Calculated properties

1. zinc-blende indium phosphide (space group #216), Ir on the In site (IrIn): DD-RSH-CAM closest iridium–phosphorus distance, charge state +2 2.27 angstrom, Ir dopant offset from the lattice site at q = +2 0.05 angstrom, closest iridium–phosphorus distance, charge state +1 2.29 angstrom, Ir dopant offset from the lattice site at q = +1 0.03 angstrom, closest iridium–phosphorus distance, charge state 0 2.28 angstrom, Ir dopant offset from the lattice site at q = 0 0.19 angstrom
2. a-InGaZnO4 (low density, 5.24 g/cc), O atom (neighbours Ga at 1.79 Å (which has 4 O), Zn at 1.91 Å (4 O), Zn at 1.96 Å (4 O)), defect-free, melt-quenched sample 1, broadened by 1 eV, energy scale aligned to the experimental peak of ZnO: LAK with a full core hole on r²SCAN geometries (remark: such values missed their lab check; a learned potential made the glass) oxygen K-edge XAS onset (0.25 Mb cross-section threshold) 531.97 eV, O K-edge absorption centroid position in the 528–548 eV window 538.35 eV, energy position of peak 1 of 2 in the O K-edge X-ray absorption near-edge structure 534.3 eV, O K-edge XAS peak position (peak 2 of 2) 536.1 eV
3. nickel monoaluminide (space group #221), surface step running in the [010] direction on the (100) facet with aluminum termination, unreconstructed single-layer step, vicinal (501) surface, terrace width 14.3 Å, most stable edge termination in PBEsol at mid-range chemical potentials, lowest-coordinated atom 8-fold Al, deficit of 0.5 Al atoms per period relative to bulk plus terraces: GGA-PBEsol (remark: such dipoles came out smaller than the few measured ones) step-edge dipole p_step per unit cell along the step (positive if the work function drops) -0.147 D
4. Si-terminated HfSi(210) (lattice parameters b < c < a) covered with atomic iodine, surface cell area 1.07 nm²: r²SCAN+rVV10//rev-vdW-DF2 (remark: not checked against measurements; at best metastable in rev-vdW-DF2) average formation energy per adsorbate with respect to I2 gas, 8.4 adsorbates/nm² -1.27 eV
5. gas-phase dissociative electron attachment e⁻ + ZnMe(GeH3) → ZnMe⁻ + GeH3: PBE0-D3(BJ)//ωB97X-D3(BJ) (remark: not checked against measurements) thermochemical onset at 0 K 2.10 eV
6. non-crystalline Ga-Zn oxide of metal composition Ga:Zn = 1:5, Zn atom (bonded to 3 O; to 4 O without the defect; 2.76 Å from the defect) at an O vacancy holding two H (charge +2; as one H on metal and a hydroxyl; the missing O was bonded to 4 Zn; nearest metals Zn at 2.1 Å, Zn at 2.2 Å, Zn at 2.3 Å, Zn at 2.8 Å and Zn at 3.7 Å): HSE06 on r²SCAN geometries (remark: such values missed their lab check; a learned potential made the glass) C_Q(⁶⁷Zn) 57.7 MHz
7. Zn/W co-substituted rutile TiO2 (1 Zn and 1 W per 8 f.u., each replacing one Ti), configuration: lowest energy found, geometry: stress-free, space group: P1, axes: ideal rutile with a ≤ b, single domain, 0 K, fixed strain: GGA-PBEsol (remark: the same calculation in r2SCAN+rVV10 missed its lab check; a very soft mode makes the permittivity uncertain along one axis; functionals give different space groups; the cell is polar, so this may be a frozen ferroelectric's response; undoped rutile TiO2 comes out much too soft) ⟨εs⟩ 216, static dielectric constant along a 270, static relative permittivity along the b axis 290, static dielectric constant along c 88.3
8. β-Si3N4(0001) with 6.0 NH2 and 6.0 NH per nm², etch step (*N)2SiF2 + MeOH(g) → (*N)SiF2(OCH3) + *NH (MeOH breaking the Si-N back bond; once the site has reacted with 1 HF; the site also has a dative bond to *NH2), 1.50 nm² cell: r²SCAN+rVV10 (remark: other bonds change too) theoretical energy gap Eg of the thin slab with its surface states after reaction, before product desorption 3.82 eV
9. one Zn atom on free-standing monolayer 1H-WSe2 with one Se vacancy in the upper face: r²SCAN+rVV10 (remark: this method missed its lab check) E_bind at the most favourable binding site, free-atom reference, positive when bound 0.89 eV, transition-state energy relative to the isolated atom, for passage through the sheet 3.19 eV, energy change on moving one Zn atom from the bulk to its most stable site 0.79 eV, ΔETS for passing through the sheet (ref. bulk Zn) 4.88 eV, most favorable site energy, adatom on the perfect sheet as reference -0.71 eV, energy relative to an adatom on the pristine sheet at the transition state for passing through 3.38 eV
10. gas-phase dissociative ionization e⁻ + TaEtCl2 → TaCl2⁺ + C2H5 + 2 e⁻: ωB97M-V//ωB97X-D3(BJ) (remark: not checked against measurements; a ground state's spin is unsure) thermochemical onset at 0 K 10.64 eV
11. IrF on B-precovered Ir(211) (16.4 B/nm²), surface cell area 1.09 nm²: rev-vdW-DF2 (remark: this method missed its lab check on clean surfaces) formation energy referenced to solid Ir and gas-phase HF and H2 -0.82 eV, shift in adsorption energy vs. the clean surface (positive if weaker) -0.58 eV
12. RuI2 + I⁺ + 2e⁻ channel in the electron ionization of gas-phase RuI3: r²SCAN-D4//ωB97X-D3(BJ) (remark: not checked against measurements; includes a large, rough spin-orbit shift) thermochemical onset at 0 K 12.34 eV